Computed values

HSE run on hexagonal AsBaCu (space group P6_3/mmc), neutral fluorine in an interstitial position, 24-atom cell, from the pure elements (remark: doubtful: it includes the strain energy of another functional's geometry) finished: formation energy = -3.47 eV
r²SCAN+SOC run on tetragonal InPd6Sb (space group P4/mmm), neutral palladium monovacancy (site 2 of 2), 32-atom cell, from the pure elements (remark: doubtful: it includes the strain energy of another functional's geometry) finished: formation energy = 1.14 eV
r²SCAN+rVV10 run on monoclinic Bi4LiNb3O14 (space group C2/c), neutral bismuth monovacancy (7-fold site), 44-atom cell, from the pure elements finished: formation energy = 5.95 eV
HSE run on Pt4Pd5In4 (space group P-1), neutral Pd vacancy (site 3 of 3), 26-atom cell, from the pure elements (remark: doubtful: it includes the strain energy of another functional's geometry) finished: formation energy = 1.35 eV
r²SCAN run on orthorhombic Ga3Ge2PtSc2Y (space group Amm2), neutral germanium monovacancy, 36-atom cell, from the pure elements finished: formation energy = 1.26 eV
r²SCAN+D3(BJ)-ATM run on In4Al3PAs6 (space group R3m), neutral In interstitial, 42-atom cell, from the pure elements (remark: doubtful: it includes the strain energy of another functional's geometry) finished: formation energy = 3.49 eV
HSE run on monoclinic Ga3In3P2Sb4 (space group Cm), neutral antimony-on-gallium antisite defect (next to 2 P and 2 Sb), 36-atom cell, from the pure elements (remark: doubtful: it includes the strain energy of another functional's geometry) finished: formation energy = 1.15 eV
GGA-PBEsol run on Ti2TaW2N5 (space group P3m1), neutral W vacancy (site 2 of 2), 40-atom cell, from the pure elements finished: formation energy = 0.41 eV
r²SCAN run on Pt3Pd3GeSi2 (space group P3), neutral Ge-on-Pt antisite, 27-atom cell, from the pure elements finished: formation energy = 2.95 eV
HSE run on NbCrPt6 (space group P4/mmm), neutral O interstitial, 32-atom cell, from the pure elements (remark: doubtful: it includes the strain energy of another functional's geometry) finished: formation energy = 2.03 eV
BEEF-vdW run on orthorhombic AsCaMgPSr (space group Cmc2_1), neutral calcium monovacancy, 60-atom cell, from the pure elements (remark: doubtful: it includes the strain energy of another functional's geometry) finished: formation energy = 3.96 eV
revTPSS run on β-PtO2 (space group Pnnm), neutral H interstitial, 24-atom cell, O-rich (remark: doubtful: it includes the strain energy of another functional's geometry) finished: formation energy = 0.15 eV
r²SCAN run on triclinic As3S2SbSc6 (space group P-1), neutral nitrogen in an interstitial position, 36-atom cell, from the pure elements finished: formation energy = 0.61 eV
DFT-LDA run on orthorhombic As3GaIn5P3 (space group Pmm2), neutral indium monovacancy (site 4 of 5), 24-atom cell, from the pure elements (remark: doubtful: it includes the strain energy of another functional's geometry) finished: formation energy = 3.55 eV
HSE run on NaCl-type PYb, neutral phosphorus monovacancy, 32-atom cell, P-rich (remark: doubtful: it includes the strain energy of another functional's geometry) finished: formation energy = 0.10 eV
GGA-PBEsol run on trigonal CdF6GaIn (space group P312), neutral hydrogen in an interstitial position, 27-atom cell, from the pure elements finished: formation energy = 2.26 eV